Task: estimate the harmonic transition-state theory on r2SCAN+rVV10//rev-vdW-DF2 result for the reaction chain-C6* → CCCC* + C2* on Si-terminated PtSi(011) (axes b < a < c) (chain-C6: a chain of bare carbon atoms) (remark: the same calculation in rev-vdW-DF2 missed its lab check on barriers).
Answer: log10 k_fwd (s⁻¹) at 200 °C -7.4, log10 k_fwd (s⁻¹) at 300 °C -3.9, log10 k_fwd (s⁻¹) at 400 °C -1.5 and log10 of the reverse reaction rate per site in s⁻¹ at unit coverages and 300 °C 2.6

Task: estimate the r2SCAN on PBEsol geometries result for a random distribution of Si on the Hf sublattice of cubic hafnium(III) nitride (Fm-3m) (2.9 defects per 100 lattice sites, i.e. 6% of the Hf sublattice).
Answer: approx. Hf share of PDOS(EF) 81 %, approx. N share of PDOS(EF) 17 % and approx. Si share of PDOS(EF) 2 %

Q: What does r2SCAN with semicore states give for an In atom (bonded to 7 O at 2.11 to 2.64 Å) in amorphous In-Ga oxide (In:Ga = 2:1) (defect-free, quenched sample 2) (remark: such values missed their lab check, which had only other elements; a learned potential made the glass)?
A: The quadrupole coupling constant C_Q of ¹¹⁵In is -174 MHz.

Q: What does r2SCAN ΔSCF on r2SCAN+rVV10 geometries give for a C atom (in C13H17HfO4; bonded to H, 2 C and Hf; C-C 1.41 to 1.42 Å, C-Hf 2.53 Å; one of 4 alike) of the adsorbed product of the step O-Hf(MeCp)2(OMe)* + O3 → O-Hf(MeCp)(OMe)(MeCpO3)* (earlier: Hf(MeCp)2Me(OMe) binds at O-H and loses Me as CH4) on OH-terminated α-cristobalite SiO2(101) bearing 4.9 single Si–OH groups per square nanometer (surface coverage 0.61 nm⁻²) (remark: its lab check passed, but had no case like this; the product may have lower forms)?
A: The C 1s XPS peak position on a binding-energy scale zeroed at the adsorbate-free surface's vacuum level and calibrated with one measured line is 290.29 eV.